Task: estimate the rev-vdW-DF2 result for the reaction Ru(cod)(CO)* → Ru(cod)* + CO* on Ru(0001) (cod: 1,5-cyclooctadiene) (remark: an earlier saddle may be higher).
Answer: length of the breaking Ru-O bond in the transition state 2.52 angstrom, absolute value of the transition-state imaginary frequency, frozen slab 87 cm-1, net Bader charge on the adsorbate in the activated complex -0.17 e and ZPE correction to the forward barrier -0.08 eV